According to LAK on r2SCAN geometries, an In atom (bonded to 5 O; 3.53 Å from the defect) at interstitial H (charge +1; as a hydroxyl; nearest metals Zn at 2.2 Å, Zn at 2.4 Å, In at 2.5 Å, Ga at 2.7 Å and Ga at 2.8 Å) in InGaZnO₄ in the amorphous state (remark: such values missed their lab check, which had only other elements; a learned potential made the glass) has a C_Q (e²qQ/h) of ¹¹⁵In of -266 MHz. According to r2SCAN, an In atom (bonded to 5 O; 3.62 Å from the defect) at an O vacancy holding one H (charge -1; as H on metal; the missing O was bonded to 3 In; nearest metals In at 1.8 Å, In at 2.0 Å, In at 2.5 Å, Zn at 2.6 Å and In at 3.6 Å) in amorphous multicomponent oxide with In, Ga and Zn cations in a mole ratio of 3:1:1 (remark: such values missed their lab check, which had only other elements; a learned potential made the glass; metals trap two of the electrons, and in HSE06 such forms are almost never as stable as charge +1) has a C_Q (e²qQ/h) of ¹¹⁵In of -303 MHz and an EFG asymmetry parameter η of 0.83. At the HSE06 on r2SCAN geometries level, an In atom (with a share of the trapped electrons; neighbours O at 2.11, 2.14 and 2.15 Å; nearest metal Zn at 2.52 Å; 3.75 Å from the defect) at interstitial H (charge -1; as a hydroxyl; nearest metals Ga at 2.7 Å, Zn at 2.7 Å, In at 2.9 Å, In at 2.9 Å and In at 3.1 Å) in amorphous multicomponent oxide with In, Ga and Zn cations in a mole ratio of 2:2:1 (remark: such values missed their lab check, which had only other elements; a learned potential made the glass; metals trap two of the electrons, and in HSE06 such forms are almost never as stable as charge +1) shows a C_Q (e²qQ/h) of ¹¹⁵In of 319 MHz and an EFG asymmetry parameter η of 0.49. According to r2SCAN, an In atom (bonded to 6 O; to 5 O without the defect; 3.79 Å from the defect) at an O vacancy holding two H (charge 0; as two H on metals; the missing O was bonded to 3 In; nearest metals In at 1.9 Å, In at 2.1 Å, In at 2.1 Å, In at 3.7 Å and In at 3.7 Å) in amorphous indium gallium oxide with an atomic In:Ga ratio of 3:1 (remark: such values missed their lab check, which had only other elements; a learned potential made the glass) has a C_Q (e²qQ/h) of ¹¹⁵In of -364 MHz and an EFG asymmetry parameter η of 0.57. According to r2SCAN with semicore states, an In atom (bonded to 6 O at 2.06 to 2.25 Å) in amorphous multicomponent oxide with In, Ga and Zn cations in a mole ratio of 2:1:1 (defect-free, quenched sample 6) (remark: such values missed their lab check, which had only other elements; a learned potential made the glass) has a C_Q (e²qQ/h) of ¹¹⁵In of -269 MHz. According to r2SCAN with semicore states, an In atom (bonded to 6 O at 2.17 to 2.29 Å) in amorphous In-Ga-Zn oxide (In:Ga:Zn = 10:1:1) (defect-free, quenched sample 4) (remark: such values missed their lab check, which had only other elements; a learned potential made the glass) has a C_Q (e²qQ/h) of ¹¹⁵In of 186 MHz. According to HSE06 on r2SCAN geometries, an In atom (bonded to 5 O; 2.38 Å from the defect) at an O vacancy (charge +2; the missing O was bonded to 3 In; nearest metals In at 2.3 Å, In at 2.4 Å, In at 2.7 Å, Ga at 3.0 Å and Zn at 3.1 Å) in amorphous multicomponent oxide with In, Ga and Zn cations in a mole ratio of 4:2:3 (remark: such values missed their lab check, which had only other elements; a learned potential made the glass; includes a lasting rearrangement of the glass) has a C_Q (e²qQ/h) of ¹¹⁵In of 269 MHz. At the HSE06 on r2SCAN geometries level, an In atom (bonded to 6 O; 3.43 Å from the defect) at an O vacancy holding one H (charge +1; as H on metal; the missing O was bonded to 3 In and 1 Zn; nearest metals Zn at 1.8 Å, In at 2.1 Å, In at 2.3 Å, In at 2.6 Å and In at 3.4 Å) in amorphous indium zinc oxide with an atomic In:Zn ratio of 2:1 (remark: such values missed their lab check, which had only other elements; a learned potential made the glass) shows a C_Q (e²qQ/h) of ¹¹⁵In of -105 MHz. According to HSE06 on r2SCAN geometries, an In atom (bonded to 6 O at 2.09 to 2.31 Å) in amorphous multicomponent oxide with In, Ga and Zn cations in a mole ratio of 2:3:1 (defect-free, quenched sample 1) (remark: such values missed their lab check, which had only other elements; a learned potential made the glass) has a C_Q (e²qQ/h) of ¹¹⁵In of 228 MHz. At the LAK on r2SCAN geometries level, an In atom (bonded to 6 O at 2.10 to 2.31 Å) in amorphous indium zinc oxide with an atomic In:Zn ratio of 1:3 (defect-free, quenched sample 2) (remark: such values missed their lab check, which had only other elements; a learned potential made the glass) shows a C_Q (e²qQ/h) of ¹¹⁵In of 156 MHz. At the HSE06 on r2SCAN geometries level, an In atom (bonded to 5 O; 3.70 Å from the defect) at an O vacancy holding two H (charge +2; as one H on metal and a hydroxyl; the missing O was bonded to 3 In and 1 Ga; nearest metals Ga at 1.8 Å, In at 2.3 Å, In at 2.3 Å, In at 2.3 Å and In at 3.5 Å) in amorphous In-Ga-Zn oxide (In:Ga:Zn = 5:1:3) (remark: such values missed their lab check, which had only other elements; a learned potential made the glass) shows a C_Q (e²qQ/h) of ¹¹⁵In of -314 MHz. At the HSE06 on r2SCAN geometries level, an In atom (bonded to 6 O; 4.00 Å from the defect) at interstitial H (charge -1; as a hydroxyl; nearest metals Ga at 2.5 Å, Ga at 2.6 Å, Ga at 2.9 Å, Ga at 3.0 Å and Zn at 3.2 Å) in amorphous multicomponent oxide with In, Ga and Zn cations in a mole ratio of 1:2:1 (remark: such values missed their lab check, which had only other elements; a learned potential made the glass; metals trap two of the electrons, and in HSE06 such forms are almost never as stable as charge +1) shows a C_Q (e²qQ/h) of ¹¹⁵In of 107 MHz.